r2SCAN+rVV10 with HSE06 band edges run on Pm-3m SrTiO3 (100)/Fm-3m RbF (100) stack, lattice match 2 finished: valence band discontinuity ΔEv (positive if higher in SrTiO3) = 2.35 eV, conduction band discontinuity ΔEc (positive if higher in SrTiO3) = -2.06 eV
r2SCAN+rVV10 run on P21/m HfSe3(001) on Ia-3 Gd2O3(110) finished: work of separation = 0.478 J/m², minimum interfacial distance = 3.08 Å, interface dipole potential step ΔV = 0.410 eV
r2SCAN+rVV10 run on Fm-3m Ag (100)/P21/c As2S3 (010) (remark: this method failed a lab check: work of separation) finished: work of separation = 0.720 J/m²
r2SCAN+rVV10 with HSE06 band edges run on Fm-3m Cu (100)/Pm-3m KZnF3 (100) (remark: this method failed a lab check: a barrier's change between two metals on one substrate) finished: Schottky barrier to the conduction band = 2.31 eV, Schottky barrier to the valence band = 4.06 eV
r2SCAN+rVV10 with HSE06 band edges run on P4/nmm NdSF(001) on Fm-3m CaS(100) (remark: 4f levels left out) finished: valence band discontinuity ΔEv (positive if higher in NdSF) = 0.106 eV, conduction band discontinuity ΔEc (positive if higher in NdSF) = -1.24 eV
r2SCAN+rVV10 run on P4/mmm Ba2Nb5O9 (001)/I-42d CuPN2 (101) finished: minimum interfacial distance = 1.99 Å, interface dipole potential step ΔV = -2.70 eV
r2SCAN+rVV10 with HSE06 band edges run on I41/amd TiO2(101) on R-3m RbErO2(10-14) (remark: 4f levels left out) finished: valence band discontinuity ΔEv (positive if higher in TiO2) = -1.56 eV, conduction band discontinuity ΔEc (positive if higher in TiO2) = -3.06 eV
r2SCAN+rVV10 run on Pnma Ni2Si (100)/Pnma Co2Si (100) finished: work of separation = 6.02 J/m², minimum interfacial distance = 2.26 Å, CPD = 0.652 eV